Computed values

Compound	Symmetry	System	Method	Remark	Result
monoclinic YSc7N8	P2/m, monoclinic	-4.5% isotropic strain within the (001) plane	revPBE	-	E_strained − E_unstrained 72.55 meV atom⁻¹; average in-plane normal stress (+ tensile, − compressive) -22.99 GPa
monoclinic SiO2	C2, monoclinic	-3% [010] uniaxial strain, lateral dimensions fixed	PBEsol	-	E_strained − E_unstrained 4.730 meV atom⁻¹; uniaxial tensile stress (negative in compression) -2.785 GPa
orthorhombic VNbS4	Cmmm, orthorhombic	+3% equibiaxial strain in (001), other strain components zero	MACE-MPA-0 (machine-learned potential)	-	E_strained − E_unstrained 18.38 meV atom⁻¹; average in-plane normal stress (+ tensile, − compressive) 4.786 GPa
tetragonal Ni2PCl	P-4m2, tetragonal	+3% isotropic strain within the (001) plane	PBE	-	E_strained − E_unstrained 7.489 meV atom⁻¹; average in-plane normal stress (+ tensile, − compressive) 2.582 GPa
FeB-type TiB	-	+3% equibiaxial strain in (100), other strain components zero	PBE	doubtful	E_strained − E_unstrained 29.07 meV atom⁻¹
Ca3Hf3Cd2C2	P-4m2	-1.5% biaxial strain in the (001) plane	PBEsol	-	E_strained − E_unstrained 4.919 meV atom⁻¹; average in-plane normal stress (+ tensile, − compressive) -2.680 GPa
marcasite-type NiAs2	-	-0.8% isotropic strain within the (001) plane	PET-MAD-S 1.6 (machine-learned potential)	-	E_strained − E_unstrained 1.376 meV atom⁻¹; average in-plane normal stress (+ tensile, − compressive) -1.709 GPa
tetragonal Sn4SeTe3	P4/mmm, tetragonal	-1.5% isotropic strain within the (001) plane	PBEsol	doubtful	E_strained − E_unstrained 6.470 meV atom⁻¹
monoclinic Mg2CdZnO4	C2/m, monoclinic	+2% isotropic strain within the (100) plane	CHGNet 0.3.0 (machine-learned potential)	-	E_strained − E_unstrained 4.393 meV atom⁻¹; average in-plane normal stress (+ tensile, − compressive) 3.375 GPa
BaSnP2O8	C2/m	-4.5% uniaxial strain along [010], other dimensions held	vdW-DF-C09	-	E_strained − E_unstrained 19.87 meV atom⁻¹; uniaxial tensile stress (negative in compression) -10.81 GPa
violarite (FeNi2S4)	Fd-3m, cubic	+1.5% equibiaxial strain in (111), other strain components zero	CHGNet 0.3.0 (machine-learned potential)	-	E_strained − E_unstrained 4.204 meV atom⁻¹; average in-plane normal stress (+ tensile, − compressive) 2.274 GPa
monoclinic InGa3As4	Cm, monoclinic	-0.8% isotropic strain within the (100) plane	rSCAN	-	E_strained − E_unstrained 1.579 meV atom⁻¹; average in-plane normal stress (+ tensile, − compressive) -1.295 GPa
CsLiCrO4	F-43m	-3% biaxial strain in the (111) plane	PBE	-	E_strained − E_unstrained 7.551 meV atom⁻¹; average in-plane normal stress (+ tensile, − compressive) -2.072 GPa
monoclinic Co3PtNi4Si4	Pm, monoclinic	+1.2% [010]/[100] shear strain	PBE	-	E_strained − E_unstrained 0.521 meV atom⁻¹; shear stress 1.228 GPa
monoclinic Ti5CN4	C2/m, monoclinic	-3% equibiaxial strain in (001), other strain components zero	MACE-MPA-0 (machine-learned potential)	-	E_strained − E_unstrained 40.00 meV atom⁻¹; average in-plane normal stress (+ tensile, − compressive) -24.23 GPa
Ti2RuAl3	I-4m2	+2.4% biaxial strain in the (001) plane	PET-OMat-S (machine-learned potential)	-	E_strained − E_unstrained 9.465 meV atom⁻¹; average in-plane normal stress (+ tensile, − compressive) 3.869 GPa
tetragonal Li2TaNbO6	I4mm, tetragonal	-0.75% isotropic strain within the (001) plane	BLYP	-	E_strained − E_unstrained 1.208 meV atom⁻¹; average in-plane normal stress (+ tensile, − compressive) -1.754 GPa
monoclinic TaNbO5	Pm, monoclinic	uniaxial [100] strain of -1%	PBEsol	-	E_strained − E_unstrained 1.105 meV atom⁻¹; uniaxial tensile stress (negative in compression) -2.401 GPa
InAl2P3	Cmc21	-2.25% biaxial strain in the (001) plane, other dimensions held	CHGNet 0.3.0 (machine-learned potential)	-	E_strained − E_unstrained 10.69 meV atom⁻¹; average in-plane normal stress (+ tensile, − compressive) -3.610 GPa
trigonal GaAlNP	P3m1, trigonal	-3% equibiaxial strain in (10-10), other strain components zero	r2SCAN+rVV10	-	E_strained − E_unstrained 27.49 meV atom⁻¹; average in-plane normal stress (+ tensile, − compressive) -10.19 GPa
Sb2OS2	-	2D sheet, uniaxially strained in-plane by +2.4%, normal to a shortest lattice vector	MACE-MPA-0 (machine-learned potential)	-	E_strained − E_unstrained 1.610 meV atom⁻¹; σ_2D (uniaxial, tensile positive) 0.500 N/m
wurtzite CdS	P63mc, hexagonal	-2.4% equibiaxial strain in (0001), other strain components zero	PET-OMat-S (machine-learned potential)	-	E_strained − E_unstrained 12.03 meV atom⁻¹; average in-plane normal stress (+ tensile, − compressive) -3.198 GPa
SnSi2Ge3	Imm2	+2.4% biaxial strain in the (001) plane, other dimensions held	GFN1-xTB (tight binding)	-	E_strained − E_unstrained 13.59 meV atom⁻¹; average in-plane normal stress (+ tensile, − compressive) 3.493 GPa
orthorhombic Ir2NiCuAl4	Cmmm, orthorhombic	+2.4% [010] uniaxial strain, lateral dimensions fixed	PET-OMat-S (machine-learned potential)	-	E_strained − E_unstrained 4.535 meV atom⁻¹; uniaxial tensile stress (negative in compression) 4.430 GPa